DFT results

According to DFT-r2SCAN, In3Al2P3As2 (R3m) (at 1.5 GPa) has a lattice constant a of 4.080 angstrom, a unit-cell edge length c of 50.15 angstrom, a density ρ of 4.419 g/cm3 and an average nearest-neighbour interatomic distance of 2.468 angstrom.